First-principles data

DFT-r2SCAN gives SrRhCu2Ga4 (R-3m) a C11 of 163 GPa, a C12 of 69.6 GPa, a C13 of 39.6 GPa, a C33 of 127 GPa, a C44 of 40.9 GPa and a C14 of -25.2 GPa.

DFT-r2SCAN gives LaPbH (Cmcm, orthorhombic) an atomic volume of 22.2 Å³ per atom.

DFT-r2SCAN gives MgAg5 (P-62m, hexagonal) an absorption cross section per unit volume of a small sphere in water from 400 to 700 nm of 22 μm²/μm³ and an absorption cross section per unit volume of a small sphere in water from 700 to 1350 nm of 1.4 μm²/μm³.

DFT-r2SCAN gives CeCoPH (P4/nmm) an average atomic basin volume of cerium from Bader analysis of 19.1 Å³, an average atomic basin volume of cobalt from Bader analysis of 11.2 Å³, an average atomic basin volume of phosphorus from Bader analysis of 18.7 Å³ and an average atomic basin volume of hydrogen from Bader analysis of 8.2 Å³.

r2SCAN+rVV10 predicts that BaGeS2 (P2_1/c, monoclinic) has an energy separation ΔE to the next valence band of 0.03 eV.

r2SCAN+rVV10 predicts that C5H9N2O8Tm (C222_1, orthorhombic) has an average atomic basin volume of nitrogen from Bader analysis of 17.2 Å³, an average atomic basin volume of hydrogen from Bader analysis of 4.5 Å³, an average atomic basin volume of thulium from Bader analysis of 11.8 Å³, an average atomic basin volume of carbon from Bader analysis of 6.4 Å³ and an average atomic basin volume of oxygen from Bader analysis of 15.0 Å³.

r2SCAN+U+rVV10 shifted to the HSE06 gap predicts that Ra2VBr6 (P2_1/c, monoclinic) has a RI at 589 nm (vibration direction 22° from a) of 1.89, a refractive index at 589 nm for light polarized along b of 1.90 and a RI at 589 nm (55° from the c axis) of 1.91.

DFT-r2SCAN predicts that Zr5AgSn3 (P63/mcm) has an average atomic basin volume of zirconium from Bader analysis of 17.1 Å³, an average atomic basin volume of silver from Bader analysis of 21.8 Å³ and an average atomic basin volume of tin from Bader analysis of 29.4 Å³.

DFT-r2SCAN gives CaPd2Al2 (I4/mmm, tetragonal) a g(EF) of 0.48 per eV per atom.

DFT-r2SCAN predicts that Y2AuIn (Fm-3m, cubic) has an interband ε2 at 0.5 eV of 65, an interband ε2 at 0.75 eV of 21, an interband ε2 at 1 eV of 15, an interband ε2 at 1.25 eV of 18, an interband ε2 at 1.5 eV of 15 and an interband ε2 at 2 eV of 14.

DFT-r2SCAN predicts that Th2ScB6C3 (P6/mmm) has an average atomic basin volume of thorium from Bader analysis of 18.8 Å³, an average atomic basin volume of scandium from Bader analysis of 10.0 Å³, an average atomic basin volume of boron from Bader analysis of 8.1 Å³ and an average atomic basin volume of carbon from Bader analysis of 13.3 Å³.

r2SCAN+rVV10 gives Ruddlesden-Popper Ba3Zr2S7 (I4/mmm, tetragonal) an E above hull of 7 meV/atom, a crystal binding energy relative to isolated atoms of 5.55 eV/atom and a D_calc of 4.26 g/cm^3.